orthorhombic FePd3Cu in Cmcm, (100) face, 7.8 Å thick layer by HSE06 hybrid DFT (remark: doubtful: it includes the strain energy of another functional's geometry) => E_surf 1.55 J m⁻²
monoclinic ZrTi2Nb6 in C2/m, (010) face, 9.2 Å thick layer by r2SCAN meta-GGA => E_surf 1.98 J m⁻²
tetragonal NiAgCu2 in I4/mmm, (100) face, 9.3 Å thick layer by EAM (force field) => E_surf 1.34 J m⁻²
hexagonal Mg4IrPtSi2 in P-6m2, (11-20) face, 10.5 Å thick layer by DFT (PBEsol) => E_surf 1.37 J m⁻²
hexagonal LaCuIn in P-62m, (10-10) face, 6.4 Å thick layer by AM05 (remark: doubtful: it includes the strain energy of another functional's geometry) => E_surf 1.30 J m⁻²
orthorhombic Y3Cu2 in Cmmm, (100) face, 6.6 Å thick layer by MS0 (remark: doubtful: it includes the strain energy of another functional's geometry) => E_surf 1.18 J m⁻²
Bi2SSe2 in Pnma, (001) surface, 5.8 Å film by r2SCAN meta-GGA => E_surf 0.32 J m⁻²
monoclinic BaSI in C2/m, (010) face, 12.7 Å thick layer by r2SCAN meta-GGA => E_surf 0.28 J m⁻²
orthorhombic Hf3GaN in Cmcm, (110) face, 12.7 Å thick layer by HSE06 hybrid DFT (remark: doubtful: it includes the strain energy of another functional's geometry) => E_surf 2.35 J m⁻²
tetragonal Pt5Zn in P4/mmm, (110) face, 9.7 Å thick layer by DFT (PBEsol) => E_surf 2.13 J m⁻²
trigonal Cu3In2 in P-3m1, (0001) face, 10.8 Å thick layer by vdW-DF3-opt1 (remark: doubtful: it includes the strain energy of another functional's geometry) => E_surf 1.04 J m⁻²
orthorhombic CsCaBr3 (cesium calcium tribromide) in Cmcm, (100) face, 8.6 Å thick layer by DFT (PBEsol) => E_surf 0.30 J m⁻²
tetragonal Ta4NbW in P4/mmm, (110) face, 4.6 Å thick layer by HSE06 hybrid DFT (remark: doubtful: it includes the strain energy of another functional's geometry) => E_surf 2.72 J m⁻²
hexagonal Nb2V3Fe in P6_3/mmc, (10-10) face, 12.9 Å thick layer by r2SCAN+rVV10 => E_surf 3.19 J m⁻²
monoclinic Bi2InS4Cl in C2/m, (010) face, 3.9 Å thick layer by DFT-LDA (remark: doubtful: it includes the strain energy of another functional's geometry) => E_surf 0.43 J m⁻²
orthorhombic Ca3Mg2In3 in Immm, (010) face, 9.8 Å thick layer by HSE06 hybrid DFT (remark: doubtful: it includes the strain energy of another functional's geometry) => E_surf 0.60 J m⁻²